Simulation summary

Within PBEsol, Sc2Ru3Co [R-3m] is found to have a lowest q = 0 optical phonon frequency ν_opt (minus sign if imaginary) of 109.6 1/cm.
Within r²SCAN, In2GaAl2BAs6 [P1] (P1 order with 60% unlike pairs) is found to have a ρ of 4.929 g/cm³, an average nearest-neighbor distance of 2.368 Å, a unit-cell edge length a of 7.994 Å, a cell length b of 8.059 Å and a c-axis length of 10.54 Å.
PdIn [Pm-3m] (+1.5% biaxial strain in the (111) plane) was studied in HSE06, where its mean atomic volume equals 17.8 A^3/atom.
Within r2SCAN+rVV10, CoNiZrSi2 [F222] (remark: doubtful: it includes the strain energy of another functional's geometry) is found to have an E_f of -0.80 eV/atom.
Mg3ZnSe2Te2 [Pmm2] was studied in PET-OMAD-S (machine-learned potential), where its mean atomic volume equals 28.4 A^3/atom.
MgHfYAg [P4mm] was studied in PET-MAD-S 1.6 (machine-learned potential), where its polycrystalline shear modulus in the Voigt-Reuss-Hill approximation equals 30.06 GPa, its Young's modulus E in the Hill approximation equals 76.51 GPa, its C11 equals 88.67 GPa, its C12 equals 29.53 GPa, its C13 equals 48.17 GPa and its C33 equals 75.76 GPa.
Within PBEsol, RbBiS2 [R3m] is found to have a unit-cell edge length a of 4.101 Å, a c-axis length of 23.17 Å, a ρ of 5.294 g/cm³ and an average nearest-neighbor distance of 2.946 Å.
Within r²SCAN, AuAgSn4 [Fd-3m] is found to have a mean density of states in a window of roughly ±0.4 eV centred on EF of 0.449 states/eV per atom and an energy relative to the P4/mmm ordering of 0.567 meV atom⁻¹.
Al5AsSb4 [I-4] was studied in PBEsol, where its mean atomic volume equals 27.9 A^3/atom.
Within DD-RSH-CAM, Ti2P2O9 [P21/c] (+0.8% uniaxial strain along [010]) is found to have a computed minimum direct band gap of 7.407 eV.
Zr3Mo13 [Amm2] was studied in HSE06, where its computed energy band gap equals 0.00 eV.
Within HSE06, CaPb2S3 [I4/mmm] is found to have a computed minimum direct band gap of 1.626 eV and a hole conductivity effective mass (directional harmonic mean) of 0.207 m_0.
Within HSE06+D3(BJ), C9H5N [P-1] (+3% biaxial strain in the (010) plane) (remark: doubtful: the cell may not be fully relaxed) is found to have a computed minimum direct band gap of 3.870 eV and a hole conductivity effective mass (directional harmonic mean) of 3.306 m_0.
Ga4NP2Sb [P3m1] was studied in r2SCAN+rVV10 (remark: doubtful: it includes the strain energy of another functional's geometry), where its E_f equals -0.18 eV/atom.
Within PBEsol, In2Al3PAs4 [Imm2] is found to have a mean atomic volume of 24.3 A^3/atom.
Within MACE-MPA-0+D3(BJ) (machine-learned potential), Ga6NP3As2 [Pm] (remark: without LO-TO splitting) is found to have a highest phonon wavenumber at q = 0 (without LO–TO splitting) of 475 1/cm.
Within HSE06, Ti4CoAl3 [Cm] is found to have an E_f of -0.19 eV/atom.
silicon carbide [P3m1] was studied in MVS, where its onset energy of strong light absorption (abs. coeff. 10/μm) equals 5.276 eV, its R at 589 nm equals 19.42 %, its real part of the complex refractive index at 589 nm equals 2.576, its extinction coefficient k at 589 nm equals 0.000, its real part of the complex refractive index at 193 nm equals 3.748 and its extinction coefficient k at 193 nm equals 0.933. When SiC (hexagonal, P63mc) is measured, the refractive index is 2.68 (single crystal, at 495.9 nm, 298 K).
Within LDA, Sc3Au2In [P4/mmm] is found to have an E_f of -0.76 eV/atom.
K2ZnCl2Br2 [I4/mmm] was studied in LDA (VWN), where its computed energy band gap equals 2.49 eV.
Ni3CuAl3 [R3m] was studied in EAM (force field) (remark: doubtful: it relaxed to a cell whose proportions differ from the given one's by over 8%), where its lowest q = 0 optical phonon frequency ν_opt (minus sign if imaginary) equals 41.66 1/cm.
Within HSE06, lanthanum antimonide [F-43m] (remark: doubtful: it includes the strain energy of another functional's geometry) is found to have an E_f of -0.95 eV/atom. As measured, LaSb (NaCl type, Fm-3m) has a formation enthalpy of -70.8 kcal/mol.
Sr2ScAuO6 [Fm-3m] (at 3 GPa) was studied in r²SCAN (remark: doubtful), where its average electron effective mass equals 0.51 m_0.
Ge2S3H2 [R-3] (at 3 GPa) was studied in rev-vdW-DF2, where its mean atomic volume equals 17.8 A^3/atom.